DFT results

- SrCaV$_{2}$O$_{6}$ in P4/mmm: PBE density of states within about 0.2 eV of the Fermi level 0.325 states/eV per atom, spin polarisation near the Fermi level 11.59 %
- TaSnSe$_{4}$, atomically thin sheet: PW91 density of states within about 0.2 eV of the Fermi level 0.422 states/eV per atom
- Mg$_{3}$Sc in P6$_{3}$/mmc: PBE (remark: doubtful) density of states within about 0.2 eV of the Fermi level 0.785 states/eV per atom
- TaNb$_{2}$C$_{3}$ in Immm, +0.5% biaxial strain in the (001) plane: PBEsol density of states within about 0.2 eV of the Fermi level 0.332 states/eV per atom, energy relative to the unstrained cell 1.293 meV/atom, mean in-plane stress, positive in tension 3.408 GPa